orthorhombic Po<sub>2</sub>Rb<sub>3</sub>TaTe<sub>2</sub> [Fmm2] / r2SCAN / mean electron mass 0.90 m_e
tetragonal ordered Rb<sub>0.5</sub>K<sub>1.5</sub>Po [P-4m2] / HLE17 / mean electron mass 0.34 m_e
tetragonal Cu<sub>2</sub>GaLuS<sub>4</sub> [I-4] / r2SCAN / mean electron mass 0.29 m_e
orthorhombic Ga<sub>3</sub>In<sub>2</sub>P<sub>3</sub>SeTe<sub>2</sub> [Pmm2] / r2SCAN (remark: doubtful) / mean electron mass 0.13 m_e
cubic GeMg<sub>6</sub>O<sub>8</sub> [Fm-3m] / TPSS / mean electron mass 0.35 m_e
hexagonal At<sub>2</sub>HY [P6<sub>3</sub>/mmc] / rVV10 / mean electron mass 0.61 m_e
rhombohedral ordered Mg<sub>0.25</sub>Hg<sub>0.5</sub>Zn<sub>0.25</sub>Te [R3m] / r2SCAN / mean electron mass 0.05 m_e
monoclinic InLi<sub>2</sub>Se<sub>4</sub>Y [P2/m] / MGGAC / mean electron mass 0.45 m_e
rhombohedral ordered Cd<sub>0.4</sub>Hg<sub>0.2</sub>Mg<sub>0.4</sub>S [R3m] / PBEsol / mean electron mass 0.14 m_e
Na2YScS4 [P2/m] / HSE06 (remark: doubtful) / mean electron mass 0.61 m_e
cubic Br<sub>6</sub>Cs<sub>2</sub>MnSr [Fm-3m] / MS0 (remark: doubtful) / mean electron mass 1.93 m_e
orthorhombic HgSTe<sub>2</sub>Zn<sub>2</sub> [Imm2] / HISS / mean electron mass 0.12 m_e
monoclinic Cs<sub>2</sub>NbRbSe<sub>3</sub>Te [Cm] / LDA / mean electron mass 1.11 m_e
WCaSrBaO<sub>6</sub> [No. 82] / PBEsol / mean electron mass 0.94 m_e
rhombohedral Br<sub>6</sub>CaInNaSr [R3] / LDA (remark: doubtful: it relaxed to a cell whose proportions differ from the given one's by over 8%) / mean electron mass 0.91 m_e
hexagonal AlAsHNa [P6<sub>3</sub>mc] / LDA / mean electron mass 0.32 m_e
Na2AgTlBr3Cl3 [P1] / PBEsol / mean electron mass 0.44 m_e
tetragonal AuGaSe<sub>2</sub> [I-42m] / r2SCAN+D3(BJ) / mean electron mass 0.48 m_e
cubic AlO<sub>4</sub>V [Fd-3m] / PBEsol / mean electron mass 2.73 m_e
hexagonal BaCd<sub>3</sub>Se<sub>4</sub> [P6<sub>3</sub>/mmc] / r2SCAN / mean electron mass 0.27 m_e
rhombohedral IrRbS<sub>2</sub> [R-3m] / r2SCAN / mean electron mass 0.39 m_e
BeZn2CdTe4 [P-42m] / HSE06 / mean electron mass 0.15 m_e
cubic GePdTi [F-43m] / MS2 / mean electron mass 1.02 m_e
Li2InAlS2Se2 [C2] / r2SCAN / mean electron mass 0.34 m_e
K2ZnZrS4 [P2/m] / LDA / mean electron mass 0.44 m_e
Ba4H4IBr3 [I4mm] / r2SCAN / mean electron mass 0.52 m_e
rhombohedral ordered Mg<sub>0.5</sub>Hg<sub>0.5</sub>S [R-3m] / WC / mean electron mass 0.26 m_e
monoclinic MgSSe<sub>2</sub>Zn<sub>2</sub> [Cm] / r2SCAN / mean electron mass 0.18 m_e
rhombohedral ordered Ga<sub>0.2</sub>Al<sub>0.8</sub>P [R3m] / GAM / mean electron mass 0.39 m_e
trigonal ordered Mg<sub>0.25</sub>Hg<sub>0.125</sub>Zn<sub>0.625</sub>Te [P3m1] / r2SCAN+rVV10 / mean electron mass 0.11 m_e
Ga2Al3P2Sb3 [R3m] / PBEsol / mean electron mass 0.18 m_e
orthorhombic GaNO<sub>2</sub>Zn<sub>2</sub> [Cmc2<sub>1</sub>] / PBEsol / mean electron mass 0.15 m_e